First-principles data

Compound & Symmetry & Theory & Result \\
\hline
CoP₂O₇ & P1̄, no. 2 & HSE06 & maximum absolute local magnetic moment on Co (atomic-sphere integration) 3.15 μB; maximum absolute local magnetic moment on O (atomic-sphere integration) 0.25 μB \\
HgAg₂F₆ & P1̄, no. 2 & HSE06 & maximum absolute local magnetic moment on Ag (atomic-sphere integration) 0.59 μB; maximum absolute local magnetic moment on F (atomic-sphere integration) 0.10 μB \\